Crystal  System  Method  Remark  Activation energy of the vacancy hop relative to Hf's own (barrier difference less binding) [eV]
Pd on Hf's site in amorphous Hf41Si11N48  mean over sites  r2SCAN  not checked against measurements; a learned potential made the glass; other atoms move most in some hops; some hops don't start from their lowest state; only 1 site gave a value; sites were chosen for an easy hop of the host's atom  -0.30